LDA gives tetragonal Li6BiSb [P4/mmm] an energy relative to the composition-weighted average of Li3Sb and Li3Bi in their Fm-3m forms of 1.497 meV per atom.